Relaxed structures from a DFT study of randomly placed Mg atoms on Al sites in RhAl (Pm-3m); 25.0 per 100 lattice sites, or 50% of the Al sites

They can include metastable forms, forms that only their symmetry keeps from distorting, and reference structures, such as a clean host or a free molecule. Many lattices were held, and may come from another functional. Learned potentials proposed many of the starting structures, and made any amorphous part.

A periodic cell (53 Al, 53 Mg and 106 Rh atoms), relaxed in PBEsol with the lattice free:
212
Lattice="-0.0011 -12.0642 6.0402 3.0303 -6.0304 -12.0774 15.1373 3.0153 3.0157" pbc="T T T"
Mg 4.512 -7.534 -10.566
Rh 6.042 -9.058 -9.067
Rh 3.055 -9.119 -9.004
Rh 6.047 -6.106 -8.987
Rh 9.032 -6.069 -9.023
Rh 12.08 -5.992 -9.017
Rh 3.062 -6.067 -8.946
Al 4.548 -13.565 -7.565
Al 10.572 -10.539 -7.553
Al 4.539 -7.554 -7.563
Mg 10.596 -7.548 -7.557
Al 4.55 -4.527 -7.555
Mg 7.551 -4.527 -7.553
Al 4.56 -10.559 -7.534
Mg 7.559 -10.568 -7.526
Al 7.582 -7.548 -7.522
Mg 13.633 -7.544 -7.53
Al 10.574 -4.513 -7.547
Mg 13.665 -4.526 -7.544
Mg 16.69 -4.505 -7.545
Rh 6.01 -15.055 -6.066
Rh 2.999 -15.046 -6.122
Rh 2.977 -12.054 -6.102
Rh 6.007 -12.088 -6.076
Rh 3.018 -9.027 -6.074
Rh 5.989 -8.982 -6.104
Rh 3.119 -3.015 -6.061
Rh 9.156 -12.075 -6.017
Rh 12.032 -12.026 -6.002
Rh 12.062 -9.104 -5.964
Rh 15.241 -9.076 -6.001
Rh 9.127 -9.047 -6.04
Rh 18.156 -9.025 -6.025
Rh 3.08 -6.093 -6.019
Rh 15.257 -6.067 -6.001
Rh 5.992 -6.019 -6.028
Rh 9.063 -6.026 -6.034
Rh 12.041 -6.032 -6.03
Rh 6.024 -3.01 -6.013
Rh 9.006 -3.014 -6.038
Rh 12.114 -3.012 -6.036
Rh 15.147 -3.014 -5.962
Al 7.538 -13.573 -4.556
Al 13.635 -10.545 -4.552
Al 7.583 -4.549 -4.552
Mg 4.527 -16.594 -4.516
Mg 7.54 -16.579 -4.52
Mg 4.518 -13.579 -4.537
Al 10.618 -13.576 -4.496
Mg 13.629 -13.567 -4.535
Mg 4.542 -10.575 -4.526
Al 10.573 -10.556 -4.503
Mg 7.544 -10.534 -4.535
Al 16.668 -10.547 -4.535
Al 4.554 -7.548 -4.542
Mg 7.568 -7.542 -4.525
Al 10.593 -7.512 -4.549
Mg 13.634 -7.527 -4.522
Al 16.656 -7.548 -4.521
Mg 13.606 -4.559 -4.502
Mg 1.514 -4.507 -4.544
Al 4.52 -4.524 -4.521
Mg 10.597 -4.49 -4.523
Al 16.648 -4.507 -4.529
Mg 10.596 -1.52 -4.547
Al 13.62 -1.534 -4.548
Mg 16.658 -1.499 -4.51
Rh 15.215 -15.072 -3.083
Rh 9.08 -12.113 -3.083
Rh 12.129 -11.991 -3.071
Rh 3.016 -8.983 -3.101
Rh 9.185 -9.006 -3.053
Rh 6.024 -5.989 -3.058
Rh 6.081 -3.054 -3.121
Rh 12.042 -15.069 -3.013
Rh 3.021 -15.029 -2.956
Rh 9.061 -15.021 -3.008
Rh 6.083 -12.155 -3
Rh 2.956 -12.115 -3.041
Rh 15.166 -11.966 -3.044
Rh 12.108 -9.07 -3.034
Rh 15.201 -9.086 -3.015
Rh 5.979 -8.973 -3.028
Rh 3.053 -6.051 -3.049
Rh 12.006 -6.071 -2.978
Rh 9.09 -5.993 -3.005
Rh 15.277 -6.04 -3.005
Rh 3.023 -3.023 -3.028
Rh 9.046 -3.045 -3.006
Rh 15.145 -3.022 -2.998
Rh 6.039 -15.04 -2.949
Rh 12.111 -2.953 -2.948
Al 4.551 -13.561 -1.53
Al 7.591 -13.576 -1.504
Mg 13.64 -13.569 -1.529
Mg 16.663 -13.576 -1.49
Mg 10.608 -13.534 -1.481
Mg 4.541 -10.569 -1.527
Mg 10.59 -10.582 -1.504
Al 16.668 -10.579 -1.516
Mg 1.54 -10.531 -1.5
Mg 7.566 -10.537 -1.538
Al 13.611 -10.538 -1.518
Al 10.601 -7.571 -1.481
Mg 1.512 -7.536 -1.491
Al 4.536 -7.521 -1.52
Mg 7.571 -7.548 -1.52
Mg 13.635 -7.531 -1.532
Al 16.663 -7.543 -1.492
Al 1.547 -4.546 -1.523
Mg 4.532 -4.503 -1.524
Al 7.535 -4.525 -1.504
Al 10.628 -4.513 -1.516
Mg 13.629 -4.547 -1.523
Al 16.636 -4.494 -1.493
Al 1.534 -1.521 -1.513
Mg 4.556 -1.525 -1.526
Mg 7.543 -1.51 -1.509
Al 10.585 -1.486 -1.522
Al 13.655 -1.507 -1.506
Rh 9.12 -6.002 -0.104
Rh 9.126 -3.055 -0.102
Rh 3.057 -12.17 -0.046
Rh 6.081 -12.167 0.006
Rh 9.016 -12.062 0.049
Rh 15.118 -11.972 0.017
Rh 9.126 -9.082 0.022
Rh 12.149 -9.062 0.018
Rh 15.142 -9.083 -0.019
Rh 3.097 -8.969 -0.011
Rh 6.03 -9.022 0.02
Rh 3.042 -5.99 0.026
Rh 5.984 -6.035 -0.014
Rh 12.115 -6.033 0.008
Rh 15.145 -6.03 0
Rh 6.012 -3.058 0.028
Rh 2.989 -3.047 0.03
Rh 12.15 -2.997 -0.016
Rh 15.121 -2.987 0.038
Rh 12.185 -0.065 -0.009
Rh 2.987 -0.04 -0.026
Rh 6.004 -0.047 0.042
Rh 9.131 -0.042 -0.043
Rh 12.179 -11.997 0.059
Rh 15.13 -0.025 0.085
Mg 1.48 -13.582 1.497
Al 4.523 -13.568 1.523
Al 7.594 -13.591 1.52
Mg 1.526 -10.556 1.476
Mg 4.52 -10.571 1.5
Al 10.604 -10.558 1.515
Al 16.638 -10.559 1.525
Al 7.542 -10.536 1.493
Al 13.625 -10.542 1.522
Mg 1.496 -7.547 1.49
Al 4.54 -7.547 1.535
Mg 7.589 -7.512 1.475
Mg 10.579 -7.514 1.534
Al 13.626 -7.532 1.469
Al 1.509 -4.52 1.508
Al 4.545 -4.529 1.513
Mg 7.581 -4.533 1.495
Mg 10.591 -4.529 1.538
Al 13.627 -4.522 1.485
Al 4.516 -1.502 1.5
Mg 7.587 -1.529 1.511
Mg 10.592 -1.526 1.542
Al 13.619 -1.521 1.51
Mg 7.547 1.488 1.496
Mg 10.594 1.512 1.496
Al 13.622 1.501 1.494
Rh 6.086 -12.107 2.913
Rh 15.091 -9.039 2.943
Rh 2.991 -12.102 3.037
Rh 9.089 -12.07 2.958
Rh 12.142 -12.089 2.995
Rh 15.076 -12.07 2.957
Rh 9.052 -9.089 2.985
Rh 2.985 -9.013 3.042
Rh 6.078 -9.018 2.985
Rh 12.171 -9.044 2.956
Rh 2.98 -5.993 2.98
Rh 6.032 -6.024 3.012
Rh 12.218 -6.033 3.031
Rh 15.041 -6.021 3.015
Rh 5.969 -3.022 3.017
Rh 12.241 -3.03 3.034
Rh 15.111 -2.958 3.03
Rh 15.164 -0.056 2.973
Rh 12.226 -0.031 2.99
Rh 9.006 -6.037 3.105
Rh 9.048 -3.061 3.071
Al 1.538 -10.551 4.52
Mg 4.558 -10.558 4.523
Mg 7.548 -10.583 4.54
Mg 13.641 -10.559 4.53
Mg 10.617 -10.533 4.536
Al 7.551 -7.559 4.509
Al 13.639 -7.561 4.523
Mg 4.536 -7.529 4.521
Mg 10.605 -7.536 4.534
Mg 10.614 -4.529 4.543
Al 13.645 -4.522 4.537
Al 13.631 -1.49 4.534
Rh 9.012 -8.976 6.033
Rh 6.063 -8.95 6.078
Rh 12.213 -9.005 6.052
Rh 15.126 -9.009 6.096
Rh 12.2 -5.999 6.068
Rh 15.094 -6.024 6.073
Al 13.613 -7.52 7.566
Rh 15.147 -9.047 8.941

A periodic cell (53 Al, 53 Mg and 106 Rh atoms), relaxed in PBEsol with the lattice free:
212
Lattice="-3.0245 12.0837 6.036 3.0282 -6.0431 12.0763 15.1069 3.0145 0.005" pbc="T T T"
Rh 0.091 0.039 0.04
Al 1.51 1.548 1.547
Mg 4.55 1.499 1.51
Mg 7.545 1.509 1.493
Al 10.556 1.492 1.524
Al 7.573 4.53 1.535
Mg 10.583 4.523 1.523
Mg 13.585 4.501 1.512
Rh 2.938 -0.029 2.998
Rh 6.126 -0.009 3.026
Rh 9.055 2.944 3.036
Rh 15.157 3.017 3.041
Rh 3.028 3.085 3.033
Rh 6.044 3.074 3.029
Rh 0.007 5.984 3.021
Rh 3.046 6.02 3.002
Rh 5.974 5.982 2.961
Rh 9.06 6.027 2.958
Rh -0.022 3.042 3.06
Rh 12.046 2.976 3.071
Rh 12.159 6.07 3.051
Al 1.514 -1.506 4.549
Mg 4.565 -1.509 4.511
Mg 1.539 1.525 4.536
Mg 4.527 1.485 4.51
Al 7.533 1.503 4.52
Al 10.582 1.514 4.546
Mg 13.595 1.504 4.543
Al 1.513 4.534 4.534
Al 4.552 4.53 4.535
Mg 10.553 4.536 4.532
Al 13.592 4.498 4.515
Mg 4.526 7.539 4.531
Mg 7.539 7.528 4.529
Mg 10.572 7.521 4.549
Mg -1.511 7.564 4.495
Mg 1.525 7.562 4.528
Mg 7.566 10.537 4.527
Mg 10.575 10.562 4.54
Mg 7.573 4.542 4.561
Al 13.587 7.558 4.566
Rh 11.985 -0.042 6.018
Rh 15.102 -0.008 5.98
Rh -0.023 2.997 6.011
Rh 15.102 3.08 6.048
Rh 0.014 6.032 6.026
Rh 3.09 12.004 6.029
Rh 6.037 12.069 6.037
Rh 8.986 12.133 6.046
Rh 3.034 0.016 6.101
Rh 6.088 0.025 6.117
Rh 9.078 0.001 6.068
Rh 9.079 2.911 6.071
Rh 6.021 2.985 6.063
Rh 12.052 3.035 6.081
Rh 3.057 3.05 6.067
Rh 3.045 6.003 6.065
Rh 5.987 6.023 6.111
Rh 12.126 5.987 6.087
Rh -0.014 9.018 6.123
Rh 3.08 9.047 6.094
Rh 5.988 9.049 6.117
Rh 9.061 8.976 6.129
Rh 12.125 9.015 6.08
Rh -0.076 12.124 6.063
Rh 12.152 12.073 6.107
Rh 9.1 6.045 6.157
Al 4.525 -1.523 7.53
Al 7.563 -1.505 7.549
Al 10.584 -1.516 7.535
Al 1.52 1.523 7.527
Al 4.523 1.512 7.541
Al 10.599 1.499 7.544
Mg 1.5 4.521 7.544
Al 10.556 4.514 7.536
Al 1.524 7.546 7.543
Al 4.534 7.531 7.535
Al -1.513 10.572 7.532
Mg 10.545 10.588 7.549
Mg 1.493 -1.506 7.572
Al 7.552 1.522 7.571
Mg 13.596 1.497 7.552
Al 4.526 4.524 7.552
Mg 7.559 4.517 7.568
Al 13.599 4.525 7.557
Al 7.548 7.536 7.555
Mg 13.62 7.531 7.585
Al 10.613 7.554 7.552
Al 13.581 10.529 7.559
Mg 1.517 10.581 7.555
Al 4.554 10.579 7.577
Mg 7.557 10.554 7.561
Mg 10.572 13.585 7.567
Rh 6.041 -2.983 9.032
Rh 9.09 -2.979 8.963
Rh 3.053 0.048 9.035
Rh 6.015 -0.023 8.981
Rh 9.088 0.002 8.994
Rh 5.979 3.023 8.998
Rh 9.144 2.983 9.026
Rh 0.05 6.074 9.021
Rh 3.1 8.989 9.007
Rh -0.048 9.058 9.009
Rh 3.133 -2.972 9.101
Rh 11.955 0.001 9.055
Rh 15.107 -0.005 9.064
Rh 0.037 2.952 9.073
Rh 3.017 3.026 9.055
Rh 12.036 3.071 9.051
Rh 15.105 3.134 9.061
Rh 3.086 6.022 9.057
Rh 12.032 5.971 9.058
Rh 6.001 6.087 9.07
Rh 9.116 6.083 9.077
Rh 6.06 8.994 9.084
Rh 9.052 9 9.139
Rh 12.014 9.052 9.066
Rh 6.072 12.088 9.105
Rh 9.002 12.058 9.136
Rh 12.14 12.071 9.066
Al 4.549 -4.544 10.542
Mg 13.599 1.499 10.541
Mg 13.588 7.551 10.527
Mg 1.513 -1.508 10.555
Al 4.546 -1.477 10.593
Mg 7.55 -1.495 10.557
Al 10.565 -1.523 10.565
Mg 13.597 -1.499 10.567
Mg 16.606 -1.518 10.589
Al 1.539 1.498 10.584
Mg 4.552 1.508 10.565
Mg 7.532 1.51 10.554
Al 10.569 1.501 10.58
Al 1.502 4.55 10.551
Al 4.56 4.512 10.556
Mg 7.551 4.519 10.556
Al 10.552 4.527 10.585
Al 13.594 4.529 10.581
Al 7.552 7.527 10.57
Mg 1.518 7.573 10.58
Al 4.523 7.569 10.569
Al 10.593 7.55 10.562
Al 7.524 10.549 10.557
Mg 13.615 10.538 10.585
Mg 4.54 10.558 10.579
Al 10.584 10.586 10.571
Rh 9.091 2.995 12.028
Rh 12.086 3.022 11.997
Rh 3.044 3.056 12.019
Rh 3.123 6.015 12.029
Rh 15.108 6.033 11.998
Rh 9.088 6.133 12.041
Rh 12.052 6.055 12.029
Rh 15.032 -3.09 12.087
Rh 3.083 -3.016 12.088
Rh 5.998 -3.013 12.072
Rh 12.078 -3.019 12.072
Rh 9.096 -2.917 12.106
Rh 3.029 0.01 12.073
Rh 6.051 0.011 12.137
Rh 9.079 -0.012 12.09
Rh 12.019 -0.004 12.064
Rh 5.984 3.033 12.12
Rh 15.109 3.025 12.065
Rh 0.004 5.97 12.062
Rh 6.009 6.111 12.056
Rh 6.084 9.038 12.092
Rh 9.019 9.046 12.053
Rh 12.005 8.997 12.069
Rh 0.007 9.139 12.072
Rh 3.106 9.061 12.133
Rh 15.108 0.068 12.159
Mg 7.579 4.55 13.541
Mg 4.533 -1.511 13.596
Al 7.531 -1.53 13.563
Mg 1.503 1.524 13.582
Al 4.52 1.485 13.583
Al 7.57 1.531 13.58
Mg 10.564 1.525 13.596
Al 13.583 1.501 13.579
Al 16.658 1.501 13.571
Mg 1.53 4.537 13.576
Al 4.543 4.545 13.587
Mg 10.574 4.52 13.589
Mg 13.592 4.529 13.581
Mg 1.505 7.543 13.554
Al 7.556 7.537 13.593
Al 4.528 7.561 13.602
Al 10.558 7.552 13.58
Al 13.603 7.551 13.571
Mg 10.564 10.586 13.589
Mg 13.601 10.577 13.585
Rh 3.104 3.015 15.008
Rh 6.054 3.023 15.031
Rh 6.05 6.049 15.019
Rh 15.068 6.076 15.049
Rh 15.153 2.913 15.061
Rh 8.999 3.021 15.099
Rh 12.132 2.972 15.061
Rh 0.007 6.053 15.097
Rh 3.072 6.086 15.053
Rh 9.057 6.099 15.089
Rh 12.048 6.117 15.057
Rh 9.017 9.049 15.055
Rh 12.039 8.979 15.062
Mg 1.537 4.512 16.578
Mg 4.528 4.525 16.619
Al 7.558 4.52 16.578
Al 10.553 7.55 16.596
Mg 4.564 7.565 16.622
Mg 7.526 7.561 16.61
Mg 13.617 7.552 16.638

A periodic cell (53 Al, 53 Mg and 106 Rh atoms), relaxed in PBEsol with the lattice free:
212
Lattice="-0.0018 -6.0499 12.0684 -9.0652 9.0732 6.0346 -12.081 -9.07 -3.0128" pbc="T T T"
Mg -10.58 -7.564 -1.511
Mg -13.561 -7.548 -1.488
Rh -12.049 -9.188 -0.032
Rh -15.101 -6.051 0
Rh -9.129 -5.972 0
Rh -12.061 -5.946 0.026
Rh -9.091 -2.99 -0.032
Rh -6.079 -2.987 0.045
Mg -13.581 -7.59 1.513
Mg -10.569 -7.582 1.488
Mg -7.536 -4.561 1.501
Mg -16.629 -4.525 1.496
Al -13.626 -4.542 1.501
Al -10.542 -4.527 1.526
Al -4.519 -4.536 1.497
Mg -13.596 -1.5 1.522
Mg -10.597 -1.497 1.524
Al -7.555 -1.509 1.525
Mg -4.527 -1.522 1.493
Al -1.529 -1.523 1.527
Al -4.532 1.506 1.523
Rh -12.089 -3.1 2.941
Rh -9.085 -9.121 3.044
Rh -12.043 -6.039 2.99
Rh -9.014 -3.058 2.982
Rh -15.109 0.049 3.015
Rh -9.06 -0.003 3.026
Rh -6.013 -0.04 2.988
Rh -3.041 -0.047 2.98
Rh -6.049 3.028 3.021
Rh -12.025 -9.163 3.081
Rh -9.044 -6.065 3.076
Rh -15.138 -6.025 3.056
Rh -5.996 -6.019 3.098
Rh -15.137 -3.059 3.054
Rh -5.998 -3.061 3.055
Rh -3.041 -3.069 3.06
Rh -18.134 -3.034 3.09
Rh -18.096 -0.032 3.051
Rh -12.121 0.091 3.055
Rh -9.091 3.07 3.059
Al -13.614 -10.57 4.536
Al -10.55 -10.601 4.536
Mg -13.585 -7.553 4.523
Al -10.592 -7.55 4.501
Al -7.551 -7.573 4.518
Al -16.628 -4.539 4.541
Mg -13.578 -4.549 4.549
Mg -10.571 -4.521 4.549
Al -7.559 -4.52 4.533
Al -4.518 -4.529 4.529
Al -19.635 -1.528 4.504
Al -16.59 -1.51 4.504
Mg -13.573 -1.535 4.528
Mg -10.575 -1.535 4.513
Mg -7.55 -1.498 4.534
Al -4.532 -1.5 4.527
Mg -1.517 -1.518 4.538
Al -10.548 1.513 4.515
Mg -7.535 1.493 4.525
Mg -4.535 1.511 4.533
Al -7.551 4.54 4.536
Mg -13.586 4.561 4.519
Mg -16.647 1.539 4.553
Al -13.613 1.511 4.556
Mg -10.582 4.536 4.564
Rh -12.09 -12.094 5.969
Rh -12.013 -9.115 6.016
Rh -15.146 -9.036 6.009
Rh -9.141 -9.05 6.009
Rh -9.045 -6.113 5.982
Rh -15.18 -6.049 6.048
Rh -5.994 -6.005 5.965
Rh -3.006 -3.084 6.041
Rh -15.182 -3.034 6.04
Rh -5.994 -3.048 6.011
Rh -18.127 -0.138 6.041
Rh -15.137 -0.039 6
Rh -12.018 0.055 6.04
Rh -15.032 3.03 6.042
Rh -9.055 6.097 6.043
Rh -9.126 9.015 6.017
Rh -12.048 -6.092 6.076
Rh -18.144 -3.005 6.054
Rh -12.084 -3.03 6.108
Rh -9.011 -2.99 6.07
Rh -3.051 -0.053 6.06
Rh -9.082 0.019 6.138
Rh -6.048 -0.008 6.111
Rh -12.073 2.972 6.055
Rh -9.06 2.961 6.056
Rh -6.049 3.02 6.113
Rh -12.045 6.079 6.085
Mg -13.622 -10.558 7.546
Al -10.574 -10.592 7.532
Mg -13.597 -7.566 7.532
Al -16.612 -7.548 7.543
Al -10.573 -7.549 7.544
Mg -7.543 -7.543 7.547
Al -13.605 -4.544 7.546
Mg -10.533 -4.549 7.542
Al -4.546 -4.534 7.545
Al -1.509 -4.549 7.532
Al -10.588 -1.521 7.547
Al -7.528 -1.523 7.539
Mg -16.627 1.525 7.523
Al -7.56 1.525 7.537
Al -4.523 1.495 7.528
Mg -4.515 -7.546 7.56
Mg -7.561 -4.555 7.558
Mg -16.652 -4.547 7.55
Al -19.651 -1.515 7.556
Al -16.605 -1.519 7.566
Mg -13.598 -1.49 7.552
Mg -4.533 -1.529 7.566
Mg -13.608 1.496 7.556
Al -10.583 1.537 7.554
Mg -10.555 4.527 7.552
Mg -7.583 4.523 7.564
Rh -12.061 -12.058 8.998
Rh -9.094 -12.057 9.005
Rh -15.154 -3.057 9.017
Rh -12.053 -3.056 9.03
Rh -2.985 -3.095 9.011
Rh -6.044 -3.005 9.048
Rh -9.032 0.037 9.041
Rh -12.012 0.072 9.047
Rh -15.145 -8.966 9.076
Rh -12.021 -9.036 9.065
Rh -9.147 -9.041 9.07
Rh -6.081 -9.025 9.091
Rh -18.175 -6.054 9.074
Rh -15.153 -6.062 9.08
Rh -12.072 -6.075 9.076
Rh -9.126 -6.104 9.11
Rh -6.001 -6 9.083
Rh -2.98 -5.961 9.073
Rh -18.201 -3.038 9.051
Rh -9.054 -2.938 9.051
Rh -15.146 0.033 9.071
Rh -6.108 0.056 9.061
Rh -12.072 3.027 9.114
Rh -9.071 2.966 9.124
Rh -6.071 2.969 9.072
Rh -9.041 6.041 9.103
Mg -13.618 -10.589 10.519
Al -10.581 -10.586 10.546
Al -16.607 -4.512 10.539
Al -7.546 4.532 10.545
Al -10.567 4.551 10.548
Mg -7.542 -10.594 10.554
Al -16.624 -7.562 10.584
Al -10.592 -7.564 10.587
Al -7.538 -7.555 10.553
Mg -4.513 -7.567 10.568
Al -13.595 -7.55 10.559
Al -19.643 -4.534 10.575
Mg -13.601 -4.518 10.55
Al -10.576 -4.511 10.563
Mg -7.574 -4.527 10.556
Al -4.549 -4.538 10.555
Al -1.482 -4.518 10.572
Mg -16.608 -1.523 10.583
Mg -13.599 -1.526 10.559
Mg -10.595 -1.493 10.558
Al -7.546 -1.515 10.578
Mg -4.522 -1.498 10.557
Al -13.582 1.5 10.557
Al -10.569 1.505 10.584
Al -7.563 1.52 10.564
Rh -12.064 -9.085 12.024
Rh -15.068 -9.034 12.037
Rh -9.068 -6.105 12.016
Rh -18.101 -6.006 11.975
Rh -15.141 -6.024 12.04
Rh -12.095 -6.048 12.011
Rh -2.991 -6.029 12.032
Rh -3.05 -3.123 12.021
Rh -18.168 -3.049 12.033
Rh -9.097 -2.973 12.038
Rh -6.016 -3.046 12.028
Rh -12.051 0.049 12.04
Rh -15.105 0.085 12.009
Rh -9.03 0.052 12.034
Rh -6.075 0.106 12.031
Rh -12.066 3.088 12.021
Rh -9.039 3.063 12.043
Rh -6.044 -6.041 12.069
Rh -15.152 -3.118 12.105
Rh -12.062 -3.047 12.108
Rh -9.05 6.002 12.095
Mg -16.616 -7.572 13.578
Mg -19.64 -4.56 13.585
Al -16.647 -4.544 13.603
Al -13.576 -4.541 13.56
Mg -10.55 -4.55 13.575
Mg -7.575 -4.519 13.572
Mg -16.61 -1.484 13.571
Mg -13.612 -1.487 13.577
Al -10.575 -1.506 13.586
Mg -7.542 -1.516 13.562
Mg -4.534 -1.508 13.559
Mg -10.577 1.532 13.569
Al -7.58 1.509 13.593
Rh -6.073 0.043 15.043
Rh -9.086 3.065 15.04
Rh -15.076 -3.111 15.058
Rh -12.085 -3.068 15.099
Rh -12.011 0.009 15.088
Rh -9.055 0.014 15.084
Al -10.571 1.499 16.572
Mg -7.534 1.534 16.583
